In the lab, VSi2 (P6222) shows a formation enthalpy of -125.52 kJ/mol (298 K). At the DFT (r2SCAN) level, VSi$_{2}$ (vanadium disilicide) (Fddd) shows a formation energy from the elements of -0.44 eV atom⁻¹.
At the DFT (PBEsol) level, RhCoAs$_{2}$ (Pmn2$_{1}$) shows a formation energy from the elements of -0.40 eV atom⁻¹.
According to MACE-MPA-0 (machine-learned potential), W$_{2}$SiGe$_{3}$ (C2) has a formation energy from the elements of 0.03 eV atom⁻¹.
According to hybrid DFT (HSE06), GaAlNaLiS$_{4}$ (I$\bar{4}$) has a formation energy from the elements of -1.24 eV atom⁻¹.
At the hybrid DFT (HSE06) level, PtMoZrHf (P4mm) shows a formation energy from the elements of -0.66 eV atom⁻¹.
According to PBEsol+D3(BJ), InLiC (F$\bar{4}$3m) has a formation energy from the elements of 0.35 eV atom⁻¹.
At the hybrid DFT (HSE06) level, Ga$_{3}$PSb$_{2}$ (P3m1) (remark: doubtful: it includes the strain energy of another functional's geometry) shows a formation energy from the elements of -0.26 eV atom⁻¹.
According to MACE-MPA-0 (machine-learned potential), LuY$_{3}$Ba$_{4}$O$_{10}$ (Cm) has a formation energy from the elements of -3.22 eV atom⁻¹.
At the DFT (PBEsol) level, AuK$_{5}$As$_{2}$ (R$\bar{3}$m) shows a formation energy from the elements of -0.41 eV atom⁻¹.
According to TM, InTi$_{2}$NbB (P4/mmm) has a formation energy from the elements of -0.35 eV atom⁻¹.
At the DFT (PBEsol) level, BaCaIrAgN (Imma) shows a formation energy from the elements of -0.49 eV atom⁻¹.
At the BEEF-vdW level, Ni$_{2}$InCa$_{2}$ (Immm) shows a formation energy from the elements of -0.28 eV atom⁻¹.
At the DFT (PBEsol) level, Ga$_{4}$MgSr (P6/mmm) shows a formation energy from the elements of -0.35 eV atom⁻¹.
According to DFT (PBEsol), Hf2ZrVN4 (Pmmm) has a formation energy from the elements of -1.74 eV atom⁻¹.
According to AM05, GaSc$_{2}$YN$_{4}$ (Pmmm) (remark: doubtful: it includes the strain energy of another functional's geometry) has a formation energy from the elements of -1.36 eV atom⁻¹.
At the DFT (r2SCAN) level, CaSnSi2O7 (C2, monoclinic) shows a formation energy from the elements of -2.82 eV atom⁻¹.
According to hybrid DFT (HSE06), TiAl$_{2}$MgO$_{6}$ (R$\bar{3}$) (remark: doubtful: it includes the strain energy of another functional's geometry) has a formation energy from the elements of -3.04 eV atom⁻¹.
At the SevenNet-l3i5+D3(BJ) (machine-learned potential) level, Al2Sn4O11 (P-1) shows a formation energy from the elements of -2.02 eV atom⁻¹.
According to r2SCAN+D3(BJ)-ATM, Cd5SeTe4 (R3m) has a formation energy from the elements of -0.57 eV atom⁻¹.
At the SevenNet-l3i5 (machine-learned potential) level, Na$_{3}$PS$_{3}$ (R3m) shows a formation energy from the elements of -0.83 eV atom⁻¹.
According to DFT (PBEsol), InAgCuCa (F$\bar{4}$3m) has a formation energy from the elements of -0.20 eV atom⁻¹.
According to DFT (PBEsol), monoclinic Li$_6$YLuAs$_4$ (C2/m, #12) has a formation energy from the elements of -1.00 eV atom⁻¹.
According to PET-OMAD-S (machine-learned potential), PbCaSr$_{2}$S$_{4}$ (P2/m) has a formation energy from the elements of -1.78 eV atom⁻¹.
According to PET-MAD-S 1.6 (machine-learned potential), NaSnCl$_{3}$ (sodium tin trichloride) (R3c) has a formation energy from the elements of -1.53 eV atom⁻¹.